Computed values

Crystal & Space group & Theory & Result \\
\hline
Os1 Zr2 & P3̄m1 & r2SCAN & formation enthalpy -0.31 eV/atom \\
Ti5Si3O & P63/mcm & r2SCAN & mean atomic volume 13.5 Å^3/atom \\
Ga1 Na1 Te2 & Fdd2 & r2SCAN+rVV10 & ρ 4.61 g cm⁻³; E_hull (compound itself excluded from the hull) 15 meV/atom; cohesion energy 2.98 eV/atom \\
C1 Si2 Sr6 & I4/m & r2SCAN & mean atomic volume 32.1 Å^3/atom \\